Formula & Symmetry & Case & Functional & Computed photon energy of the first bright exciton (counted from G0W0's gap) [eV] \\
\hline
Ge$_{2}$O$_{5}$Rb$_{2}$ & Cc & - & the Bethe-Salpeter equation (on r2SCAN's bands, from G0W0's gap) & 5.07 \\
rubidium potassium niobium oxide (Rb$_{2}$K$_{2}$Nb$_{2}$O$_{7}$) & P$\bar{3}$m1 & gap: G0W0 & the Bethe-Salpeter equation (on r2SCAN's bands, from G0W0's gap) & 4.69 \\
monoclinic HfO$_{2}$ & - & - & the Bethe-Salpeter equation (on r2SCAN's bands, from G0W0's gap) & 5.70 \\
As$_{2}$BaMgO$_{7}$ & P$\bar{1}$ & - & the Bethe-Salpeter equation (on r2SCAN's bands, from G0W0's gap) & 5.90 \\
B$_{2}$Na$_{2}$O$_{7}$Sb$_{2}$ & P$\bar{3}$m1 & gap: G0W0 & the Bethe-Salpeter equation (on r2SCAN's bands, from G0W0's gap) & 4.34 \\
S4O11 & P1 & gap: G0W0 & the Bethe-Salpeter equation (on r2SCAN's bands, from G0W0's gap) & 5.65 \\
CaAl4O7 & C2/c & gap: G0W0 & the Bethe-Salpeter equation (on r2SCAN's bands, from G0W0's gap) & 6.61 \\
lithium magnesium oxide (Li$_{2}$MgO$_{2}$) & P$\bar{3}$m1 & gap: G0W0 & the Bethe-Salpeter equation (on r2SCAN's bands, from G0W0's gap) & 7.63 \\
CsTa(PO4)2 & P21/m & gap: G0W0 & the Bethe-Salpeter equation (on r2SCAN's bands, from G0W0's gap) & 4.93 \\
monoclinic O$_{3}$RbTa & - & gap: G0W0 & the Bethe-Salpeter equation (on r2SCAN's bands, from G0W0's gap) & 5.08 \\
magnesium zinc tantalum oxide (Mg$_{5}$Zn$_{3}$Ta$_{4}$O$_{18}$) & P3 & - & the Bethe-Salpeter equation (on r2SCAN's bands, from G0W0's gap) & 5.52 \\
KO$_{8}$P$_{2}$Sb & R$\bar{3}$ & gap: G0W0 & the Bethe-Salpeter equation (on r2SCAN's bands, from G0W0's gap) & 5.75 \\
sodium oxide (Na$_{32}$O$_{15}$) & Im$\bar{3}$m & gap: G0W0 & the Bethe-Salpeter equation (on r2SCAN's bands, from G0W0's gap) & 1.52 \\
Na2MgSiS4 & C2 & - & the Bethe-Salpeter equation (on r2SCAN's bands, from G0W0's gap) & 4.72 \\
B$_{4}$Cs$_{2}$O$_{7}$ & Fdd2 & gap: G0W0 & the Bethe-Salpeter equation (on r2SCAN's bands, from G0W0's gap) & 6.39 \\
AlBCs$_{2}$H$_{8}$O$_{8}$ & P4/n & gap: G0W0 & the Bethe-Salpeter equation (on r2SCAN's bands, from G0W0's gap) & 7.73 \\
As4O7 & R-3m & gap: G0W0 & the Bethe-Salpeter equation (on r2SCAN's bands, from G0W0's gap) & 4.98 \\
alpha-MgO$_{4}$S & - & gap: G0W0 & the Bethe-Salpeter equation (on r2SCAN's bands, from G0W0's gap) & 9.77 \\
cubic Cl$_{3}$KMg & - & - & the Bethe-Salpeter equation (on r2SCAN's bands, from G0W0's gap) & 7.50 \\
AsCsO$_{2}$ & Ama2 & gap: G0W0 & the Bethe-Salpeter equation (on r2SCAN's bands, from G0W0's gap) & 4.45 \\
sodium tungsten oxide (Na$_{4}$WO$_{5}$) & P$\bar{1}$ & - & the Bethe-Salpeter equation (on r2SCAN's bands, from G0W0's gap) & 4.32 \\
sodium oxide (Na$_{2}$O) & Fm$\bar{3}$m & gap: G0W0 & the Bethe-Salpeter equation (on r2SCAN's bands, from G0W0's gap) & 3.90 \\
lutetium gold oxide (LuAuO$_{2}$) & R$\bar{3}$m & gap: G0W0 & the Bethe-Salpeter equation (on r2SCAN's bands, from G0W0's gap) & 3.76 \\
rhombohedral IKO$_{3}$ & - & gap: G0W0 & the Bethe-Salpeter equation (on r2SCAN's bands, from G0W0's gap) & 4.59 \\